First-principles data

Compound; Case; Theory; Remark; Parent-crystal ΔE vs. bulk monoclinic (P21/c) [meV per cation]
a free-standing (010) film of 6 cation layers cut from polar orthorhombic (Pca21) ZrO2; polar axis c, with 2 × (O replaced by 2 F) on each face per 27 Å² cell; r2SCAN+rVV10; not checked against measurements; 34.8
unsupported 8-cation-layer (001) slab cleaved from ferroelectric o-Hf0.5Zr0.5O2 (Pca21); c is the polar axis, cation planes alternate between Hf and Zr, equilibrium in-plane lattice, areas of the original cut, nothing adsorbed, face names follow the as-cut polarization; r2SCAN+rVV10; not checked against measurements; 39.3